Computed values

## wolframite-type O<sub>4</sub>ScTa, O interstitial (O<sub>i</sub>)
HSE06 results
(0/-2) transition level above the valence band: 2.76 eV
(0/-2) transition level below the conduction band: 3.06 eV